Crystal  Case  Functional  Distance between the central P atom and a coordinating Cl atom [Å]  P–N distance [Å]  Chlorine–phosphorus–chlorine angle [deg]  Smallest Cl–P–N valence angle [deg]  Largest ∠Cl–P–N [deg]
gaseous PCl2(hmds)  name: (bis(trimethylsilyl)amino)dichlorophosphine  ωB97X-D3(BJ)  2.082  1.655  98  103  104